| Formula | Case | Theory | Remark | Incorporation energy of ½N2 into the O vacancy (initial charge 0, final charge -1, Fermi energy at the CBM, negative if exothermic) [eV] | Incorporation energy of ½N2 into the O vacancy (initial charge +2, final charge -1, Fermi energy at the CBM, negative if exothermic) [eV] |
|---|---|---|---|---|---|
| O-site N dopant in a-InGaZnO4 | at an O site originally bonded to Ga at 1.84 Å, Zn at 1.96 Å, In at 2.19 Å | HSE06 (relaxed in HSE06) | a learned potential made the glass; not checked against measurements, and a related check on crystals missed; one site in one model; includes a lasting rearrangement of the glass | 0.13 | 0.71 |